First-principles data

Compound & Symmetry & System & Method & Seebeck coefficient α for a doping density of 1e+18/cm³ at 600 K [μV/K] & Seebeck coefficient α for a doping density of 1e+19/cm³ at 600 K [μV/K] & Seebeck coefficient α for a doping density of 1e+20/cm³ at 600 K [μV/K] & Seebeck coefficient α for a doping density of 1e+21/cm³ at 600 K [μV/K] \\
\hline
BaSbSe₂F & P1̄ & holes & HSE06+SOC & 741 & 543 & 344 & 146 \\